Calculated properties

compound & case & theory & remark & result \\
\hline
amorphous In-Ga oxide (In:Ga = 1:5) & O atom (bonded to 3 Ga at 1.85 to 2.02 Å), defect-free, quenched sample 8 & LAK on r2SCAN geometries & such values missed their lab check; a learned potential made the glass & quadrupole coupling C_Q of ¹⁷O 6.49 MHz \\
low-density a-InGaZnO$_4$ (ρ = 5.53 g/cm³) & O atom (bonded to 1 In and 2 Zn; 2.79 Å from the defect) at interstitial H (charge +1; as a hydroxyl; nearest metals Ga at 2.3 Å, Zn at 2.4 Å, Zn at 2.5 Å, Zn at 2.5 Å and Ga at 2.9 Å) & DFT (r2SCAN) & such values missed their lab check; a learned potential made the glass & quadrupole coupling C_Q of ¹⁷O 3.48 MHz; field-gradient asymmetry η 0.27 \\
non-crystalline In-Ga oxide of metal composition In:Ga = 3:1 & O atom (bonded to 3 Ga; to 4 Ga without the defect; 3.72 Å from the defect) at interstitial H (charge -1; as a hydroxyl; nearest metals Ga at 2.4 Å, In at 2.6 Å, In at 2.7 Å, In at 2.8 Å and In at 2.9 Å) & HSE06 on r2SCAN geometries & such values missed their lab check; a learned potential made the glass; metals trap two of the electrons, and in HSE06 such forms are almost never as stable as charge +1; includes a lasting rearrangement of the glass & quadrupole coupling C_Q of ¹⁷O 3.33 MHz \\
amorphous In-Zn oxide (In:Zn = 2:1) & O atom (bonded to 2 In and 2 Zn; 3.35 Å from the defect) at an O vacancy (charge +2; the missing O was bonded to 3 In and 1 Zn; nearest metals In at 2.0 Å, Zn at 2.4 Å, In at 2.5 Å, In at 2.6 Å and Zn at 3.2 Å) & LAK on r2SCAN geometries & such values missed their lab check; a learned potential made the glass & quadrupole coupling C_Q of ¹⁷O 2.36 MHz \\